Simulation summary

r2SCAN+rVV10 run on RbMgScBr6 (P-31c) finished: enthalpy of formation = -1.88 eV atom⁻¹